## alpha-Al2O3 in R-3c, C on Al's site, charge -1, atom: Al with 6 O at 1.87 to 2.18 Å and 1 C at 2.10 Å, 2.1 Å from the defect
PBEsol ΔSCF on r2SCAN geometries results
remark: such values missed their lab check, which had only other elements
Al 2p binding energy shift with respect to the pristine bulk: -0.45 eV